Calculated properties

(100) CaRuB surface (P4/nmm), film thickness 9.9 Å by DFT-LDA → N(E) within ~0.2 eV of EF 0.566 states/eV per atom
(101) AuAg₂S₂ surface (I4/mmm), film thickness 10.8 Å by r²SCAN → N(E) within ~0.2 eV of EF 0.280 states/eV per atom